First-principles data

[r2SCAN] Rb2Fr3AtO6 in #12: principal EFG component V_zz at the Rb site = 11.0 ×10²¹ V/m², η_Q(Rb) = 0.18, size of the Rb NMR quadrupolar coupling C_Q = 35.6 MHz, highest-frequency Rb NQR line = 17.9 MHz, principal EFG component V_zz at the At site = 2.72 ×10²¹ V/m², η_Q(At) = 0.15
[HSE06] CuNiSb in #216: calculated E_g^SOC = 0.00 eV
[r2SCAN] FeRuTe4 in P2/m: ΔH_f = -0.22 eV per atom
[r2SCAN shifted to the HSE06 gap] TcRaO3 in #194: direct absorption onset at α = 1 μm⁻¹ = 3.20 eV, calculated offset of the absorption onset above the band gap = 0.17 eV, direct absorption onset at α = 10 μm⁻¹ = 3.24 eV, 589 nm absorption coefficient due to k-conserving transitions = 0.00 per μm, ideal solar cell efficiency for a 0.5 μm thick absorber with direct absorption only = 2.7 %